transition-state theory on RPBE with r2SCAN+rVV10's prefactor gives an isolated Pt adatom on Cu(100) under 1.5% biaxial compressive strain (remark: not checked against measurements; the prefactor is assumed, and may be tenfold off) a kex per path, adatom ↔ surface atom (T = 25 °C) of 0.0093 s⁻¹, a kex per path, adatom ↔ surface atom (T = 100 °C) of 7.4 s⁻¹, a kex per path, adatom ↔ surface atom (T = 250 °C) of 15000 s⁻¹ and a kex per path, adatom ↔ surface atom (T = 400 °C) of 1e+06 s⁻¹.

transition-state theory on r2SCAN+rVV10 gives an isolated Pt adatom on Al(111) under 1.5% biaxial compressive strain (remark: not checked against measurements; the prefactor is assumed, and may be tenfold off) a kex per path, adatom ↔ surface atom (T = 25 °C) of 530 s⁻¹, a kex per path, adatom ↔ surface atom (T = 100 °C) of 46000 s⁻¹, a kex per path, adatom ↔ surface atom (T = 250 °C) of 7.5e+06 s⁻¹ and a kex per path, adatom ↔ surface atom (T = 400 °C) of 1.3e+08 s⁻¹.

transition-state theory on PBEsol predicts that a gold adatom on molybdenum (100) (remark: the same calculation in r2SCAN+rVV10 missed its lab check on barriers; probably depends on the cell's size; the prefactor is assumed, and may be tenfold off) has a kex per path, adatom ↔ surface atom (T = 25 °C) of 7.9e-05 s⁻¹, a kex per path, adatom ↔ surface atom (T = 100 °C) of 0.14 s⁻¹, a kex per path, adatom ↔ surface atom (T = 250 °C) of 750 s⁻¹ and a kex per path, adatom ↔ surface atom (T = 400 °C) of 87000 s⁻¹.

transition-state theory on RPBE with r2SCAN+rVV10's prefactor gives a germanium adatom on tantalum (100) (remark: the same calculation in r2SCAN+rVV10 missed its lab check on barriers; the prefactor is assumed, and may be tenfold off) a kex per path, adatom ↔ surface atom (T = 25 °C) of 1.4e-26 s⁻¹, a kex per path, adatom ↔ surface atom (T = 100 °C) of 8e-19 s⁻¹, a kex per path, adatom ↔ surface atom (T = 250 °C) of 5.4e-10 s⁻¹ and a kex per path, adatom ↔ surface atom (T = 400 °C) of 4.2e-05 s⁻¹.